{"formula": "BaMg2AsBi", "sg": "P3m1", "xc": "DFT-PBEsol", "theoretical energy band gap [eV]": 0.54}
{"formula": "NbSnAs", "sg": "P4/nmm", "case": "at the lattice parameters of NbGeAs", "xc": "DFT (r2SCAN)", "theoretical energy band gap [eV]": 0.00}